Computed values

Ag4SeF3 in I4/mmm by r²SCAN → mean Bader basin volume (Ag) 17.8 Å³, mean Bader basin volume (Se) 21.8 Å³, mean Bader basin volume (F) 12.1 Å³
Sr2NiZn6Ga in R-3m by r²SCAN → interband ε2 (3 eV) 13, interband ε2 (5 eV) 4.3